V_O defect in the interface region of SiO2 on Si(001), 0.2 Å into the Si from interface 2, at a site bonded to 2 Si by r2SCAN (remark: one site in one model; shallow levels aren't counted) → stable defect charge state q from VBM to CBM of Si 0.00 e